Computed values

formula  space group  system  theory  remark  result
3C-carborundum  F-43m, no. 216  Sn at the C position, defect charge +3, spin moment 3 μB, phonon-electron scattering not included  PBEsol (partly with r²SCAN force constants) + T-matrix and Boltzmann transport  the same calculation in r2SCAN missed its lab check on dopants that give free carriers; the defect's scattering is probably a little low; leaves out scattering by the defect's spin or reorientation; may not be converged in the phonon mesh; from a small supercell, whose images affect the defect strongly  κph (T = 300 K, n_def = 1 × 10¹⁷ cm⁻³) 480 W m⁻¹ K⁻¹; κ_lat(300 K) at a defect concentration of 1×10¹⁸ cm⁻³ 461 W m⁻¹ K⁻¹; phonon thermal conductivity at 300 K and a defect density of 1 × 10¹⁹ cm⁻³ 365 W m⁻¹ K⁻¹; κL at 300 K with 1 × 10²⁰ defects/cm³ 161 W m⁻¹ K⁻¹
ZnInGaO₄ (IGZO)  R3m, no. 160  Pb at the Zn position, modeled as ordered, net charge +2 per defect, ignoring phonon scattering by free carriers, mean over all directions  HSE06 (partly with r²SCAN force constants) + T-matrix and Boltzmann transport  the same calculation in r2SCAN missed its lab check on dopants that give free carriers; the defect's scattering is probably a little low; the real, disordered material conducts heat much less well  κph (T = 300 K, n_def = 1 × 10¹⁷ cm⁻³) 24.6 W m⁻¹ K⁻¹; κ_lat(300 K) at a defect concentration of 1×10¹⁸ cm⁻³ 24.4 W m⁻¹ K⁻¹; phonon thermal conductivity at 300 K and a defect density of 1 × 10¹⁹ cm⁻³ 22.8 W m⁻¹ K⁻¹; κL at 300 K with 1 × 10²⁰ defects/cm³ 17.0 W m⁻¹ K⁻¹; κL at 300 K with 1 × 10²¹ defects/cm³ 8.83 W m⁻¹ K⁻¹
rutile tin(IV) oxide  -  Co at the Sn position, charge q = 0, spin moment 1 μB, n_def = 1×10²⁰ cm⁻³, orientationally averaged  PBEsol (partly with r²SCAN force constants) + T-matrix and Boltzmann transport  the same calculation in r2SCAN missed its lab check; leaves out scattering by the defect's spin or reorientation; sensitive to a small gap between the defect's levels  lattice thermal conductivity at 300 K with defect scattering from the mass difference only 35.2 W m⁻¹ K⁻¹; LTC at 300 K with the defect modelled solely by changes in interatomic force constants 32.8 W m⁻¹ K⁻¹
sapphire (aluminum(III) oxide)  -  Ta at the Al position, charge state 0, 2 unpaired spins, defect concentration 1e20 cm⁻³  HSE06 (partly with r²SCAN force constants) + T-matrix and Boltzmann transport  the same calculation in r2SCAN missed its lab check; leaves out scattering by the defect's spin or reorientation; may not be converged in the phonon mesh; the force constants are rough  lattice thermal conductivity perpendicular to the c axis at 300 K 23.6 W m⁻¹ K⁻¹; phonon thermal conductivity parallel to the c-axis at T = 300 K 24.3 W m⁻¹ K⁻¹
C (carbon)  Fd-3m, no. 227  substitutional Se, charge state +1, 1 unpaired electron, free-carrier scattering neglected  HSE06 (partly with r²SCAN force constants) + T-matrix and Boltzmann transport  the same calculation in r2SCAN missed its lab check on dopants that give free carriers; leaves out scattering by the defect's spin or reorientation; from a small supercell, whose images affect the defect strongly  κph (T = 300 K, n_def = 1 × 10¹⁷ cm⁻³) 2560 W m⁻¹ K⁻¹; κ_lat(300 K) at a defect concentration of 1×10¹⁸ cm⁻³ 2240 W m⁻¹ K⁻¹; phonon thermal conductivity at 300 K and a defect density of 1 × 10¹⁹ cm⁻³ 1300 W m⁻¹ K⁻¹; κL at 300 K with 1 × 10²⁰ defects/cm³ 397 W m⁻¹ K⁻¹
zincite (zinc monoxide)  -  N at the O position, charge q = 0, spin moment 1 μB, n_def = 1×10²⁰ cm⁻³, orientationally averaged  HSE06 (partly with r²SCAN force constants) + T-matrix and Boltzmann transport  the same calculation in r2SCAN missed its lab check; leaves out scattering by the defect's spin or reorientation; the change in the bonds probably reaches beyond the atoms calculated  lattice thermal conductivity at 300 K with defect scattering from the mass difference only 54.1 W m⁻¹ K⁻¹; LTC at 300 K with the defect modelled solely by changes in interatomic force constants 36.7 W m⁻¹ K⁻¹
β-trisilicon tetranitride  -  K at the Si position, charge state -3, off-site K (interstitial–vacancy-like), free-carrier scattering neglected, defect concentration 1×10²⁰ cm⁻³, directionally averaged  PBEsol (partly with r²SCAN force constants) + T-matrix and Boltzmann transport  the same calculation in r2SCAN missed its lab check on dopants that give free carriers; this method makes the pure crystal's conductivity far too high; rough, as a distortion around the defect is nearly unstable  lattice thermal conductivity at 300 K with defect scattering from the mass difference only 153 W m⁻¹ K⁻¹
wurtzite aluminium nitride  -  Co at the Al position, defect charge +2, conc. 1E20 cm-3, w/o free-carrier scattering, directional avg.  r²SCAN + T-matrix and Boltzmann transport  this method missed its lab check on dopants that give free carriers; the defect's scattering is probably a little low  κph at 300 K for a 20 nm phonon-boundary scattering length 27.6 W m⁻¹ K⁻¹; κph at 300 K for a 100 nm phonon-boundary scattering length 56.8 W m⁻¹ K⁻¹; κph at 300 K for a 1000 nm phonon-boundary scattering length 104 W m⁻¹ K⁻¹